crystal & space group & functional & incompressibility [GPa] \\
\hline
CuGa₂S₂Sb & I4̄m2 & PBEsol & 69 \\